Simulation summary

DFT-r2SCAN run on triclinic LiSb3O4I2 (P1, #1) finished: E_form = -1.2 eV per atom